compound & symmetry & system & functional & remark & result \\
\hline
bare β-Ga2O3(010) & - & C atom (in C2H6Ga; bonded to 3 H and Ga; C-Ga 1.97 Å) of reacted GaMe3 (split into C2H6Ga (on O) and CH3 (on Ga)), coverage 0.73 per nm² & r2SCAN on r2SCAN+rVV10 geometries & the surface is metastable, as it has a lower form; other products may be lower & Bader atomic charge q(C) in the electronic ground state -0.49 e; Bader charge of C with the core hole (hole charge included) -1.25 e; change in adsorbate Bader electron population from the ground state to the core-hole state (overestimates electron transfer) 0.19 \\
clean W(110) surface & - & C atom (in CH3Al; bonded to 3 H and Al) of the adsorbed product of the step AlMe2* → AlMe* + Me* (earlier: AlMe3 monomer dissociates at its bond to Me), θ = 0.88 nm⁻² & r2SCAN on r2SCAN+rVV10 geometries & the product may have lower forms & Bader atomic charge q(C) in the electronic ground state -0.77 e \\
PtAl$_{2}$ & Fm$\bar{3}$m & C interstitial migration, at the rate-limiting saddle point for three-dimensional migration, C adjacent to 2 Al and 2 Pt, while at equilibrium C replaces one Pt and pushes it off its site & DFT (r2SCAN) & - & QTAIM atomic charge q(C) -1.70 e; Bader atomic volume of carbon 15.0 Å3 \\
AlN(10$\bar{1}$0) (clean surface) & - & C atom (bonded to 3 H and C; one of 2 alike) of intact adsorbed Ru(EtCp)2, θ = 0.59 nm⁻² & r2SCAN on r2SCAN+rVV10 geometries & partly dissociated, with a bond stretched by over 18% & Bader atomic charge q(C) in the electronic ground state 0.00 e; Bader charge of C with the core hole (hole charge included) -1.11 e; change in adsorbate Bader electron population from the ground state to the core-hole state (overestimates electron transfer) 0.18; difference between the highest and lowest initial-state C 1s shifts of like atoms 0.24 eV \\
bare (010) surface of NiSi (space group Pnma, b < a and b < c) & - & C atom (bonded to 3 H and C; 3.8 Å above the adsorbate-free surface's top heavy atom; one of 2 alike) of intact adsorbed SiH2(NEt2)2, θ = 0.44 nm⁻² & r2SCAN on r2SCAN+rVV10 geometries & the thin slab distorts; the surface is metastable, as it has a lower form & Bader atomic charge q(C) in the electronic ground state 0.02 e; Bader charge of C with the core hole (hole charge included) -1.12 e; change in adsorbate Bader electron population from the ground state to the core-hole state (overestimates electron transfer) 0.34; difference between the highest and lowest initial-state C 1s shifts of like atoms 0.09 eV \\
bare Rh(111) & - & C atom (in CH3; bonded to 3 H, and to 3 Rh of the surface; one of 2 alike) of the adsorbed product of the step AlMe2* → AlMe* + Me* (earlier: AlMe3 monomer dissociates at its bond to Me), coverage 1.01 per nm² & r2SCAN on r2SCAN+rVV10 geometries & the product may have lower forms & Bader atomic charge q(C) in the electronic ground state -0.37 e; Bader charge of C with the core hole (hole charge included) -1.16 e; change in adsorbate Bader electron population from the ground state to the core-hole state (overestimates electron transfer) 0.74 \\
Cu$_{2}$O(111) (clean surface) & - & C atom (in C5H8N2; bonded to 2 N, and to O of the surface) of reacted 1,3-dimethylimidazol-2-ylidene (turned into C5H8N2O (with O from the slab, with no bond to the surface)), θ = 0.81 nm⁻² & r2SCAN on r2SCAN+rVV10 geometries & another termination may be more stable; the surface is metastable, as it has a lower form; includes a rearrangement of the slab; other products may be lower & Bader atomic charge q(C) in the electronic ground state 1.89 e \\
4H-SiC & P6$_{3}$mc & F–Mg complex (F$_{\mathrm{i}}$–Mg$_{\mathrm{Si}}$), 4H polytype, charge -1, on the Si site with 4 C at 1.88 to 1.89 Å, atom: C with 1 F at 1.44 Å and 3 Si at 1.87 to 1.88 Å, 1.4 Å from the defect & DFT (r2SCAN) & - & ground-state q$_{Bader}$(C) -1.50 e; Bader charge difference Δq of C (defective minus pristine crystal) 1.23 e \\
bare monoclinic HfO2(-111) & - & C atom (bonded to O and W, and to O of the surface) of intact adsorbed W(CO)6, coverage 0.76 per nm² & r2SCAN on r2SCAN+rVV10 geometries & - & Bader atomic charge q(C) in the electronic ground state 1.21 e \\
InAs(110) (clean surface) & - & C atom (in CH3; bonded to 3 H, and to In of the surface) of the adsorbed product of the step AlMe3 → AlMe2* + Me*, θ = 0.64 nm⁻² & r2SCAN on r2SCAN+rVV10 geometries & the product may have lower forms & Bader atomic charge q(C) in the electronic ground state -0.31 e; Bader charge of C with the core hole (hole charge included) -1.20 e; change in adsorbate Bader electron population from the ground state to the core-hole state (overestimates electron transfer) 0.45 \\
bare Co(0001) & - & C atom (bonded to 3 H and C) of intact adsorbed butanal, coverage 1.19 per nm² & r2SCAN on r2SCAN+rVV10 geometries & the hole is probably overscreened in this small cell; a charge-transfer final state, so the main line may lie higher & Bader charge of C with the core hole (hole charge included) -1.11 e; change in adsorbate Bader electron population from the ground state to the core-hole state (overestimates electron transfer) 0.60 \\
h-BN & - & C–B complex (CN–BN), at the measured lattice, charge +1, atom: C with 4 B at 1.47 to 1.71 Å, part of the defect & DFT (r2SCAN) & - & ground-state q$_{Bader}$(C) -2.27 e \\
clean Ge(100)-p(2×2) surface with asymmetric dimers & - & C atom (bonded to 3 H and Ga; one of 3 alike) of intact adsorbed GaMe3, θ = 0.78 nm⁻² & r2SCAN on r2SCAN+rVV10 geometries & at best metastable, as a reacted form is lower & Bader atomic charge q(C) in the electronic ground state -0.37 e; Bader charge of C with the core hole (hole charge included) -1.21 e; change in adsorbate Bader electron population from the ground state to the core-hole state (overestimates electron transfer) 0.16; difference between the highest and lowest initial-state C 1s shifts of like atoms 0.25 eV \\
β-Si$_{3}$N$_{4}$ (0001) with surface densities of 6.0 nm⁻² for OH and 6.0 nm⁻² for NH & - & C atom (in C8H25N4Ti; bonded to 3 H and N; one of 8 alike) of reacted Ti(NMe2)4 (turned into C8H25N4Ti (with H from the slab, on O)), θ = 0.67 nm⁻² & r2SCAN on r2SCAN+rVV10 geometries & the surface is metastable, as it has a lower form; other products may be lower & Bader atomic charge q(C) in the electronic ground state 0.39 e; Bader charge of C with the core hole (hole charge included) -0.74 e; change in adsorbate Bader electron population from the ground state to the core-hole state (overestimates electron transfer) 0.07; difference between the highest and lowest initial-state C 1s shifts of like atoms 0.79 eV \\
bare anatase-phase TiO$_{2}$ (101) substrate & - & C atom (in CH3; bonded to 3 H, and to Ti of the surface; one of 2 alike) of the adsorbed product of the step AlMe2* → AlMe* + Me* (earlier: AlMe3 monomer dissociates at its bond to Me), θ = 0.86 nm⁻² & r2SCAN on r2SCAN+rVV10 geometries & the product may have lower forms & Bader atomic charge q(C) in the electronic ground state -0.47 e; Bader charge of C with the core hole (hole charge included) -1.25 e; change in adsorbate Bader electron population from the ground state to the core-hole state (overestimates electron transfer) 0.38; difference between the highest and lowest initial-state C 1s shifts of like atoms 0.10 eV \\
clean Si(100)-p(2×2) surface with asymmetric dimers & - & C atom (bonded to 3 H and N; one of 4 alike) of intact adsorbed Zr(NEtMe)4, θ = 0.42 nm⁻² & r2SCAN on r2SCAN+rVV10 geometries & partly dissociated, with a bond stretched by over 18% & Bader atomic charge q(C) in the electronic ground state 0.36 e; Bader charge of C with the core hole (hole charge included) -0.79 e; change in adsorbate Bader electron population from the ground state to the core-hole state (overestimates electron transfer) 0.28; difference between the highest and lowest initial-state C 1s shifts of like atoms 0.52 eV \\
clean Mo(110) surface & - & C atom (in C8H20N2Si; bonded to 3 H and C; 3.1 Å above the adsorbate-free surface's top heavy atom; one of 2 alike) of reacted SiH2(NEt2)2 (split into C8H21N2Si (on Mo) and H (on Mo)), θ = 0.65 nm⁻² & r2SCAN on r2SCAN+rVV10 geometries & other products may be lower & Bader atomic charge q(C) in the electronic ground state -0.04 e; Bader charge of C with the core hole (hole charge included) -1.13 e; change in adsorbate Bader electron population from the ground state to the core-hole state (overestimates electron transfer) 0.50 \\
amorphous Ta2O5 with 4.7 OH per nm² & - & C atom (in C6H15O3Ti; bonded to H, O and 2 C; one of 2 alike) of the adsorbed product of the step O-Ti(OiPr)3* + H2O → O-Ti(OH)(OiPr)2* + iPrOH (earlier: Ti(OiPr)4 binds at O-H and loses OiPr as iPrOH), coverage 0.79 per nm² & r2SCAN on r2SCAN+rVV10 geometries & one small patch, and a learned potential made the glass; the surface is metastable, as it has a lower form; the product may have lower forms & Bader atomic charge q(C) in the electronic ground state 0.51 e; Bader charge of C with the core hole (hole charge included) -0.54 e; change in adsorbate Bader electron population from the ground state to the core-hole state (overestimates electron transfer) 0.12; difference between the highest and lowest initial-state C 1s shifts of like atoms 0.07 eV \\
InP(110) (clean surface) & - & C atom (in C2H5; bonded to 2 H and C, and to In of the surface) of the adsorbed product of the step ZnEt2 → ZnEt* + Et*, θ = 0.68 nm⁻² & r2SCAN on r2SCAN+rVV10 geometries & the product may have lower forms & Bader atomic charge q(C) in the electronic ground state -0.30 e; Bader charge of C with the core hole (hole charge included) -1.15 e; change in adsorbate Bader electron population from the ground state to the core-hole state (overestimates electron transfer) 0.44 \\
a-InGaZnO$_{4}$ with OH coverage of 6.9 nm⁻² & - & C atom (bonded to 2 H, N and C) of intact adsorbed (3-dimethylaminopropyl)dimethylindium, θ = 0.86 nm⁻² & r2SCAN on r2SCAN+rVV10 geometries & one small patch, and a learned potential made the glass; the surface is metastable, as it has a lower form; partly dissociated, with a bond stretched by over 18%; a bond of the surface opens & Bader atomic charge q(C) in the electronic ground state 0.28 e; Bader charge of C with the core hole (hole charge included) -0.76 e; change in adsorbate Bader electron population from the ground state to the core-hole state (overestimates electron transfer) 0.12 \\
Ru(0001) with one fcc-bound H atom per top-layer Ru atom & - & C atom (in a molecule with no bond to the surface; bonded to H, 2 C and Ru; one of 8 alike) of intact adsorbed Ru(EtCp)2, θ = 0.99 nm⁻² & r2SCAN on r2SCAN+rVV10 geometries & the hole is probably overscreened in this small cell & Bader charge of C with the core hole (hole charge included) -1.21 e; change in adsorbate Bader electron population from the ground state to the core-hole state (overestimates electron transfer) 0.33 \\
RuAl(110) (clean surface) & - & C atom (bonded to H, C and 2 Co, and to Al of the surface) of intact adsorbed dicobalt hexacarbonyl tert-butylacetylene, θ = 1.00 nm⁻² & r2SCAN on r2SCAN+rVV10 geometries & partly dissociated, with a bond stretched by over 18%; at best metastable, as a reacted form is lower & Bader atomic charge q(C) in the electronic ground state -0.70 e; Bader charge of C with the core hole (hole charge included) -1.37 e; change in adsorbate Bader electron population from the ground state to the core-hole state (overestimates electron transfer) 0.92 \\
SiO$_{2}$(101) (α-cristobalite, single SiOH: 4.9 nm⁻²) & - & C atom (in C7H9O3Ru; bonded to 3 C and Ru) of the adsorbed product of the step O-Ru(EtCp)* + O3 → O-Ru(EtCpO3)* (earlier: Ru(EtCp)(dmpd) binds at O-H and loses dmpd as Hdmpd; dmpd = 2,4-dimethylpentadienyl), θ = 0.61 nm⁻² & r2SCAN on r2SCAN+rVV10 geometries & the product may have lower forms & Bader atomic charge q(C) in the electronic ground state -0.06 e; Bader charge of C with the core hole (hole charge included) -1.06 e; change in adsorbate Bader electron population from the ground state to the core-hole state (overestimates electron transfer) 0.21 \\
hydroxylated hexagonal La$_{2}$O$_{3}$(0001) (10.0 OH/nm²) & - & C atom (in C9H24N3Zr; bonded to 2 H, N and C; one of 3 alike) of the adsorbed product of the step O-H* + Zr(NEtMe)4 → O-Zr(NEtMe)3* + HNEtMe, θ = 0.83 nm⁻² & r2SCAN on r2SCAN+rVV10 geometries & one of several forms of this termination; the surface is metastable, as it has a lower form; the product may have lower forms; a little less sure, as it converged slowly & Bader charge of C with the core hole (hole charge included) -0.72 e; change in adsorbate Bader electron population from the ground state to the core-hole state (overestimates electron transfer) 0.11 \\